{"compound": "corundum (Al₂O₃)", "system": "substitutional C impurity at the Al site complexed with a substitutional Zn impurity at the Al site, charge 0, atom: Zn with 6 O at 1.91 to 2.19 Å, part of the defect", "method": "HSE06 ΔSCF on r²SCAN geometries", "remark": "such values missed their lab check, which had only other elements", "Zn 2p BE shift referenced to the zinc-on-aluminum defect with charge -1 [eV]": 0.80}
{"compound": "gas-phase reaction NbCl4(NH2) → NbCl4 + NH2", "method": "r²SCAN-D4//PBE0-D3(BJ)", "remark": "not checked against measurements", "enthalpy of bond dissociation at 298 K [kJ mol⁻¹]": 281.9}
{"compound": "3C-SiC", "space_group": "F-43m", "system": "interstitial N, 3C polytype, charge 0, spin 1/2, about C2v symmetry", "method": "DD-PBE0 on HSE06 geometries", "N↑ − N↓ summed over all C atoms [electrons]": 0.82, "N↑ − N↓ summed over all N atoms [electrons]": 0.07, "N↑ − N↓ summed over all Si atoms [electrons]": 0.11}
{"compound": "surface reaction C₂H₆_ads → C₂H₅_ads + H_ads on single-crystal Mo(321)", "method": "harmonic transition-state theory on optB88-vdW//rev-vdW-DF2", "remark": "the same calculation in rev-vdW-DF2 missed its lab check on barriers", "decadic logarithm of the forward rate coefficient in s⁻¹ at 200 °C": 7.0, "decadic logarithm of the forward rate coefficient in s⁻¹ at 300 °C": 7.8, "decadic logarithm of the forward rate coefficient in s⁻¹ at 400 °C": 8.4, "log₁₀(k_−1/s⁻¹), reverse step, per site with θ = 1 for each reacting adsorbate, T = 300 °C": 0.4, "log10 of the reactive sticking coefficient at 300 °C": -3.6}
{"compound": "SiHI₂/CoSi₂(110) with mixed Co/Si termination", "method": "r²SCAN+rVV10//rev-vdW-DF2", "remark": "the same calculation in rev-vdW-DF2 missed its lab check; some starts fell apart, so it may be short-lived", "energy of formation from HI(g), SiH₄(g) and H₂(g) [eV]": -3.18}
{"compound": "gaseous Mo(NH2)3", "system": "name: triamidomolybdenum", "method": "binary-encounter-Bethe (BEB) theory on Hartree-Fock orbitals with an ωB97M-V threshold", "remark": "not checked against measurements; Hartree-Fock's electronic state may differ from DFT's", "peak electron-impact total ionization cross section (TICS) [Å²]": 13.0, "position of the maximum in the electron ionisation cross-section [eV]": 76}
{"compound": "gas-phase dissociative electron attachment e⁻ + AlH2Ph → AlH2⁻ + Ph", "method": "B2GP-PLYP-D3(BJ)//ωB97X-D3(BJ)", "remark": "not checked against measurements", "0 K thermochemical threshold energy [eV]": 3.09}
{"compound": "baddeleyite-type HfO₂", "system": "substitutional N impurity at the O site, 3-fold Hf-coordinated O site, mean distance 2.08 Å, total magnetic moment 0 μB for q = +1 and 1 μB for q = 0", "method": "r2SCAN", "remark": "one charge is never the lowest (negative U); a lower electronic state was found; such values missed their lab check", "reorganization energy in charge state +1, from the optimized geometry of charge state 0 [eV]": 1.49}